Computed values

Hf-Ni-Pd compound Hf8NiPd (space group P4/mmm), -1% uniaxial strain along [110] | r2SCAN | mean transverse strain ε_trans: 0.383 %
manganese gallium selenide MnGa2Se4 (space group I-4), +0.5% uniaxial strain along [001] | HSE06 | mean transverse strain ε_trans: -0.193 %
Co-In compound CoIn3 (space group P4_2/mnm), +0.75% uniaxial strain along [110] | r2SCAN | mean transverse strain ε_trans: -0.227 %
Mo-Ni compound Mo5Ni4 (space group I4/mmm), -1% uniaxial strain along [110] | r2SCAN | mean transverse strain ε_trans: 0.413 %
nickel molybdenum oxide Ni2Mo3O8 (space group P6_3mc), +1% uniaxial strain along [0001] | r2SCAN (remark: doubtful: a label or description may not fit the structure that was computed) | mean transverse strain ε_trans: -0.237 %
tin platinum sulfide SnPtS4 (space group P-4m2), +2% uniaxial strain along [001] | HSE06 | mean transverse strain ε_trans: -0.538 %
27H-SiC, +1% uniaxial strain along [11-20] | HSE06 | mean transverse strain ε_trans: -0.148 %
titanium tin tantalum sulfide TiSnTaS6 (space group P3m1), -1% uniaxial strain along [11-20] | r2SCAN+D3(BJ) | mean transverse strain ε_trans: 0.220 %